Calculated properties

* V₃Cu₂ (space group I4/mmm), under an applied pressure of 6 GPa: HSE06 hybrid DFT calculated band gap E_g 0.00 eV
* Sc₄SeS₃Cl₄ (space group Fmm2): LC-ωPBE calculated band gap E_g 7.72 eV
* Mg₂Pb₂SnS₅ (space group R3m), under an applied pressure of 2 GPa: r²SCANh calculated band gap E_g 0.76 eV
* HfNbC2 (space group R-3m), +2% biaxial strain in the (11-20) plane: r2SCAN meta-GGA cell parameter a 3.258 Å, lattice constant c 16.13 Å, mass density 10.08 g cm⁻³, average nearest-neighbor distance ⟨d_NN⟩ 2.278 Å, smallest first-neighbour distance of carbon 2.266 Å, longest C bond length in the first coordination shell 2.343 Å
* TlIn3Br4 (space group Cmmm): rev-vdW-DF2 (remark: doubtful) electron effective mass 0.28 m_0
* CaF2-type PtGa₂, +2% uniaxial strain parallel to [001]: SevenNet-0 (machine-learned potential) (remark: without LO-TO splitting) highest-frequency Γ mode without LO–TO splitting 141 1/cm
* LuInNb₂O₈ (space group Cm): HSE06 hybrid DFT formation energy per atom -2.75 eV per atom
* Ga₃AlP₃N (space group Pm): HSE06 hybrid DFT volume 17.6 Å³/atom
* Mg2Zn5Te7 (space group R3m): SOGGA hole effective mass m_h* harmonically averaged over directions 0.275 m_0
* AlB2-type ZrB₂: MACE-MPA-0 (machine-learned potential) (remark: without LO-TO splitting) highest-frequency Γ mode without LO–TO splitting 713 1/cm
* Sr₂MgAlIn₂ (space group P1): r²SCAN+D3(BJ) near-Fermi-level density of states (DOS, window half-width ≈ 0.4 eV) 0.390 states/eV per atom
* B4N3P (space group Cm): DFT (PBEsol) electron effective mass 0.34 m_0